Computed values

crystal & symmetry & method & result \\
\hline
tetragonal Ca2MgAu & P4/mmm, tetragonal & PBEsol & elastic constant C33 34.43 GPa; elastic constant C44 26.58 GPa; Hill-averaged Poisson ratio 0.275; longitudinal wave velocity of the polycrystalline aggregate 3.501 km/s; vt (polycrystal) 1.949 km/s; θD from the mean sound velocity 216.9 K \\
hexagonal Na2AgAuTe2 & P-6m2, hexagonal & PBEsol & elastic constant C33 23.57 GPa; elastic constant C44 7.49 GPa; Hill-averaged Poisson ratio 0.334; longitudinal wave velocity of the polycrystalline aggregate 2.799 km/s; vt (polycrystal) 1.398 km/s; θD from the mean sound velocity 157.9 K \\
tetragonal HfTi5Nb2N8 & I4/mmm, tetragonal & PBEsol & elastic constant C33 676.4 GPa; elastic constant C44 153.3 GPa; Hill-averaged Poisson ratio 0.237 \\
tetragonal Ir2CuO6 & P42/mnm, tetragonal & PBEsol & elastic constant C33 471.8 GPa; elastic constant C44 90.35 GPa; Hill-averaged Poisson ratio 0.371 \\
tetragonal TaAg4 & I4/m, tetragonal & r2SCAN & elastic constant C33 165.8 GPa; elastic constant C44 50.08 GPa; Hill-averaged Poisson ratio 0.380; longitudinal wave velocity of the polycrystalline aggregate 3.933 km/s; vt (polycrystal) 1.731 km/s; θD from the mean sound velocity 225.8 K \\
Hf2PdNiSi2 & R3m & r2SCAN & elastic constant C33 282.9 GPa; elastic constant C44 76.13 GPa; Hill-averaged Poisson ratio 0.290; longitudinal wave velocity of the polycrystalline aggregate 5.318 km/s; vt (polycrystal) 2.892 km/s; θD from the mean sound velocity 372.7 K \\
hexagonal Ti4C2GeSn & P-6m2, hexagonal & PBEsol & elastic constant C33 300.1 GPa; elastic constant C44 118.2 GPa; Hill-averaged Poisson ratio 0.214; longitudinal wave velocity of the polycrystalline aggregate 7.082 km/s; vt (polycrystal) 4.270 km/s; θD from the mean sound velocity 586.5 K \\
hexagonal NbRuCo & P63/mmc, hexagonal & PBEsol & elastic constant C33 465.7 GPa; elastic constant C44 76.38 GPa; Hill-averaged Poisson ratio 0.321; longitudinal wave velocity of the polycrystalline aggregate 6.317 km/s; vt (polycrystal) 3.245 km/s; θD from the mean sound velocity 455.4 K \\